Simulation summary

AgCu2Pd3(10-10) slab (P-3m1, #164), 9.4-Å-thick slab | DFT-PBEsol | DOS near EF (about ±0.2 eV) 0.616 states/eV per atom
GeSi2Ti2V(010) slab (Cmmm, #65), 4.3-Å-thick slab | optB88-vdW | DOS near EF (about ±0.2 eV) 0.724 states/eV per atom
BaCu2Al (P63/mmc), (10-10) surface, 11.1 Å film | r2SCAN+SOC (remark: doubtful) | DOS near EF (about ±0.2 eV) 0.448 states/eV per atom
Cu2In5Sr(001) slab (C2/m, #12), 12.1-Å-thick slab | hybrid DFT (HSE06) | DOS near EF (about ±0.2 eV) 0.331 states/eV per atom
CoRh(101) slab (P4/mmm, #123), 10.5-Å-thick slab | DFT (LDA) | DOS near EF (about ±0.2 eV) 1.865 states/eV per atom | degree of spin polarisation around EF -9.25 % | largest local magnetic moment (spin contribution) 1.711 μB
HfNiSi2 (P4/nmm, #129) | r2SCAN+rVV10 | DOS near EF (about ±0.2 eV) 0.552 states/eV per atom
Au6BaSr2, (10-10) thin film, film thickness ca. 7 Å, Miller–Bravais indices {11-20} in the underlying hexagonal lattice | DFT (LDA) | DOS near EF (about ±0.2 eV) 0.268 states/eV per atom
HfRhScZn (P4mm, #99) | r2SCAN+SOC | DOS near EF (about ±0.2 eV) 0.729 states/eV per atom | average vF 3.421 10⁵ m/s
AlMn2Ti(110) slab (Fm-3m, #225), 10.4-Å-thick slab | DFT-PBEsol (remark: doubtful) | DOS near EF (about ±0.2 eV) 0.944 states/eV per atom | degree of spin polarisation around EF -39.12 % | largest local magnetic moment (spin contribution) 2.507 μB
AuPd5 (C2/m, #12) | optB88-vdW | DOS near EF (about ±0.2 eV) 1.816 states/eV per atom
ordered Hf0.75Ti0.25P, (11-20) thin film, about 7 Å thick, with arsenic in place of the outermost phosphorus | HSEsol | DOS near EF (about ±0.2 eV) 0.427 states/eV per atom
CaCu4Mg2(100) slab (I4/mmm, #139), 9.9-Å-thick slab | DFT-PBEsol (remark: doubtful) | DOS near EF (about ±0.2 eV) 0.448 states/eV per atom
Ir2Pt (I4/mmm, #139) | optB86b-vdW | DOS near EF (about ±0.2 eV) 1.242 states/eV per atom | average vF 4.756 10⁵ m/s
HfTiN (P3m1), (11-20) surface, 6.2 Å film | hybrid DFT (HSE06) | DOS near EF (about ±0.2 eV) 0.522 states/eV per atom
NiPt, (001) thin film, about 8 Å thick, with cobalt in place of the outermost nickel | DFT-PBEsol | DOS near EF (about ±0.2 eV) 1.554 states/eV per atom | degree of spin polarisation around EF -63.94 % | largest local magnetic moment (spin contribution) 2.074 μB
InSSeZr (R3m, #160) | DFT-PBEsol | DOS near EF (about ±0.2 eV) 0.445 states/eV per atom | average vF 4.590 10⁵ m/s | isotropic shear modulus μ (Hill approximation) 23.66 GPa | isotropic Young's modulus in the Voigt–Reuss–Hill (VRH) scheme 60.01 GPa | elastic stiffness coefficient c11 100.9 GPa | elastic stiffness coefficient c12 32.18 GPa
Pt2Sn(100) slab (I4/mmm, #139), 3.9-Å-thick slab | DFT-PBEsol | DOS near EF (about ±0.2 eV) 0.459 states/eV per atom
Co2Pt, (001) thin film, around 11 Å in thickness | DFT-PBEsol | DOS near EF (about ±0.2 eV) 1.262 states/eV per atom | largest local magnetic moment (spin contribution) 1.986 μB
Al2Au2Sr (I4/mmm, #139) | DFT-PBEsol | DOS near EF (about ±0.2 eV) 0.501 states/eV per atom
PdAu2Cu2Zn2 (C2/m), (001) surface, 6.3 Å film | optB88-vdW | DOS near EF (about ±0.2 eV) 0.353 states/eV per atom
CeOsSi3(100) slab (I4mm, #107), 10.4-Å-thick slab | DFT-PBEsol | DOS near EF (about ±0.2 eV) 1.288 states/eV per atom
Mg4ZnIn5 (P4/mmm), (101) surface, 9.4 Å film | hybrid DFT (HSE06) | DOS near EF (about ±0.2 eV) 0.315 states/eV per atom
CoSe (R-3m, #166) | r2SCAN+rVV10 | DOS near EF (about ±0.2 eV) 0.909 states/eV per atom | average vF 3.214 10⁵ m/s
CY3(11-20) slab (R-3m, #166), 8.9-Å-thick slab | DFT-PBEsol | DOS near EF (about ±0.2 eV) 1.133 states/eV per atom
Co5Pt4, (110) thin film, approx. thickness: 11 Å, orientation: {100} (parent cubic basis), substitution: Ni for outermost Co | hybrid DFT (HSE06) | DOS near EF (about ±0.2 eV) 0.335 states/eV per atom | degree of spin polarisation around EF -31.05 % | largest local magnetic moment (spin contribution) 2.315 μB
Ag2Zn3Ga2 (C2/m), (100) surface, 13.0 Å film | DFT-PBEsol (remark: doubtful) | DOS near EF (about ±0.2 eV) 0.327 states/eV per atom
NiPt3, (100) thin film, about 8 Å thick, with tungsten in place of the outermost nickel | WC | DOS near EF (about ±0.2 eV) 1.109 states/eV per atom
Al3Hf3NiPt2(10-10) slab (P-62m, #189), 18.3-Å-thick slab | DFT (LDA) (remark: doubtful) | DOS near EF (about ±0.2 eV) 0.485 states/eV per atom
AlCrMn2 (P4/mmm, #123) | DFT-PBEsol | DOS near EF (about ±0.2 eV) 0.840 states/eV per atom | average vF 2.189 10⁵ m/s | degree of spin polarisation around EF -62.53 % | largest local magnetic moment (spin contribution) 0.666 μB
MnMo2V6(010) slab (C2/m, #12), 6.4-Å-thick slab | hybrid DFT (HSE06) | DOS near EF (about ±0.2 eV) 0.773 states/eV per atom
Au2SnSb (R-3m), (11-20) surface, 4.1 Å film | hybrid DFT (HSE06) | DOS near EF (about ±0.2 eV) 0.333 states/eV per atom
CuGaMn (P63/mmc, #194) | BEEF-vdW | DOS near EF (about ±0.2 eV) 0.629 states/eV per atom | degree of spin polarisation around EF -40.40 % | largest local magnetic moment (spin contribution) 3.212 μB